Simulation summary

formula, case, functional, remark, result
Si(CH3)2* dissociation into SiCH3* and CH3* on Mo(110), -, harmonic transition-state theory on optB88-vdW//rev-vdW-DF2, the same calculation in rev-vdW-DF2 missed its lab check on barriers, "log10(kf/s⁻¹) at 200 °C 10.2; log10(kf/s⁻¹) at 300 °C 10.6; log10(kf/s⁻¹) at 400 °C 10.9; log10 of the reverse rate constant in s⁻¹ at 300 °C, per site at unit coverages 3.0"
unpassivated silicon (100) in the p(2×2) tilted-dimer structure, "Cl atom (bonded to Si; Cl-Si 2.26 Å) of intact adsorbed Si2Cl6, at a coverage of 0.85/nm²", r²SCAN ΔSCF on r²SCAN+rVV10 geometries, "not checked against measurements; at best metastable, as a reacted form is lower", Cl 2p3/2 binding energy shift relative to Cl bonded to Si in gas-phase Si2Cl6 -3.32 eV; initial-state Cl 2p3/2 chemical shift referenced to Si-bonded Cl in the free Si2Cl6 molecule -1.15 eV; Cl 2p3/2 final-state shift (screening part only) vs. Si-bonded Cl in Si2Cl6(g) -2.17 eV
amorphous HfO2 with 6.7 OH per nm², "reaction O-H* + Hf(NMe2)4 → O-Hf(NMe2)3* + HNMe2 (Hf(NMe2)4 = tetrakis(dimethylamido)hafnium) at a full inhibitor layer of methanesulfonic acid (bound by MeSO3H + OH* → CH3SO3* + H2O; 4.2 per nm²), less one molecule per cell,, 1.19 nm² cell", HSE06-D3(BJ)//r²SCAN+rVV10, not checked against measurements; one patch of a glass that a learned potential made; the reference layer relaxed to a lower form; the separated products may be too high, net reaction energy with reactants and products at infinite separation -0.96 eV
rutile TiO2 with 1 Mg for Ti and 1 O vacancy in 8 formula units, "lowest arrangement found, (110) film clamped to the lattice of MoO2, space group P1, the ideal rutile cell's axes a ≤ b, single domain at 0 K and fixed strain", DFT-LDA, "the same calculation in r2SCAN+rVV10 missed its lab check; for one orientation of the dopants; the cell is polar, so this may be a frozen ferroelectric's response; undoped rutile TiO2 comes out much too soft", minimum eigenvalue of the total (electronic + ionic) dielectric tensor 38.9; intermediate principal static relative permittivity 39.5; max. principal static k-value 60.2